Simulation summary

Calculations on Al2SbP (P-4m2) with DFT (PBE) (remark: doubtful: it includes the strain energy of another functional's geometry) yield a ΔH_mix relative to AlP (F-43m) and AlSb (F-43m) of 74.36 meV per atom.